Computed values

| Crystal | Space group | System | Theory | Remark | Result |
|---|---|---|---|---|---|
| Bi3SbSe6 | P2_1/m | holes | HSE06 with spin–orbit coupling | - | Seebeck coefficient (1e+18 cm⁻³ doping, 600 K) 658 μV/K; Seebeck coefficient (1e+19 cm⁻³ doping, 600 K) 466 μV/K; Seebeck coefficient (1e+20 cm⁻³ doping, 600 K) 270 μV/K; Seebeck coefficient (1e+21 cm⁻³ doping, 600 K) 97 μV/K |
| HoAlO3 perovskite | - | at 600 K | r2SCAN meta-GGA | - | grain-interior phonon thermal conductivity parallel to a at 100 nm grain size 3.7 W m⁻¹ K⁻¹; intragranular κ_lat along the b axis (grain size 100 nm) 4.5 W m⁻¹ K⁻¹; c-axis κph within one 100 nm crystallite 4.1 W m⁻¹ K⁻¹ |
| HfSnS3 | Pnma | holes | r2SCAN with spin–orbit coupling | The undoped crystal's own electrons and holes change the coefficient by 10 μV/K or more up to 10¹⁸ per cm³ at 900 K, and the second set's often at heavier doping and lower temperature too. Those values hang on the gap, and on giving electrons and holes the same relaxation time. r2SCAN usually makes a gap too narrow. HSE06 gives these bands a gap of 1.67 eV | Seebeck coefficient (1e+18 cm⁻³ doping, 900 K) 630 μV/K; Seebeck coefficient (1e+19 cm⁻³ doping, 900 K) 444 μV/K; Seebeck coefficient (1e+20 cm⁻³ doping, 900 K) 250 μV/K; Seebeck coefficient (1e+21 cm⁻³ doping, 900 K) 85 μV/K |
| orthorhombic SiP2 | Pnma | - | r2SCAN+rVV10 | - | minimum Si–P interatomic distance 2.24 Å; P–P nearest-neighbor distance 2.26 Å |